r²SCAN run on K3DyNb2O8 (space group P-3m1) finished: heat of formation = -2.85 eV/atom
r²SCAN run on Sc3Te2S2 (space group C2/m) finished: heat of formation = -1.80 eV/atom